DFT results

According to HSE06 hybrid DFT, Cu migration by the interstitial mechanism in Y3Al5O12 (garnet, charge +2, unpaired electrons: 1) (remark: this method missed its lab check) has a diffusion barrier along [1 $\bar{1}$ $\bar{1}$] of 0.56 eV.

At the r2SCAN on a learned potential's paths level, magnesium vacancy hopping in Mg$_{2}$C$_{3}$ (C2/m, No. 12) (ion charge: 2, path: the easiest) shows an E$_{mig}$ of 0.97 eV.

At the HSE06 hybrid DFT level, F migration by the vacancy mechanism in GeO2 (α-quartz, on O's site, paired with a vacancy of O, charge +3) (remark: The guest and the vacancy have formal charges of one sign, so they may repel, and be kept together only by the definition; In r2SCAN a form with the empty site further from the guest, or the host further rearranged, lies up to 0.2 eV below the lowest compact form; this method missed its lab check) shows a diffusion barrier along [0 0 1] of 2.40 eV.

According to HSE06 hybrid DFT, Sb migration by the interstitial mechanism in MgO (Fm-3m) (rock-salt, charge -1) has a ΔE$_{m}$ for 3D migration of 0.77 eV.

At the RPA+ on r2SCAN's orbitals level, interstitial copper (Cu$_{i}$) diffusion in BeO (wurtzite, charge state 0, unpaired electrons: 1) (remark: The program warned of lost_moment; this method missed its lab check) shows a diffusion barrier in the (0 0 1) plane of 0.75 eV.

According to RPA+ on r2SCAN's orbitals, interstitial hydrogen (H$_{i}$) diffusion in HfO$_{2}$ (monoclinic, charge state -1) (remark: The r2SCAN search in the smaller supercell gave a path whose top lies 0.5 eV above this path's highest saddle in that same cell; this method missed its lab check) has a diffusion barrier in the (1 0 0) plane of 1.66 eV.

At the r2SCAN meta-GGA level, As migration by the interstitial mechanism in ZnSe (F-43m) (zinc-blende, charge +1) shows a ΔE$_{m}$ for 3D migration of 0.70 eV.

At the HSE06 hybrid DFT level, interstitial lithium (Li$_{i}$) diffusion in SiC (P6$_{3}$mc, No. 186) (4H, charge state +1) shows a migration energy in the (0 0 1) plane of 1.99 eV.

According to r2SCAN meta-GGA, diffusion of rhodium-site platinum via rhodium vacancies in Rh (Fm$\bar{3}$m, No. 225) (fcc) has a ΔE$_{m}$ for 3D migration of 1.89 eV, an energy of the highest-lying transition state in which the impurity atom moves of 1.82 eV, an E$_{a}$ for diffusion of 3.58 eV, an E$_{form}$(vacancy) of 1.81 eV and an impurity-vacancy binding energy (positive for attraction) of 0.11 eV.

At the r2SCAN meta-GGA level, interstitial indium (In$_{i}$) diffusion in Al$_{2}$O$_{3}$ (corundum, charge state +1) (remark: this method missed its lab check) shows a diffusion barrier along [0 0 1] of 1.58 eV.

At the HSE06 hybrid DFT level, diffusion of boron-site magnesium via boron vacancies in BN (F$\bar{4}$3m, No. 216) (zinc-blende, charge state -4) (remark: The guest and the vacancy have formal charges of one sign, so they may repel, and be kept together only by the definition) shows a ΔE$_{m}$ for 3D migration of 3.23 eV and an energy of the highest-lying transition state in which the impurity atom moves of 0.60 eV.

At the r2SCAN meta-GGA level, interstitial antimony (Sb$_{i}$) diffusion in TaLiO$_{3}$ (R3c, No. 161) (rhombohedral, charge state +5) shows a migration energy in the (0 0 1) plane of 4.16 eV and an upper bound for the barrier height of long-range 3-D migration of 5.04 eV.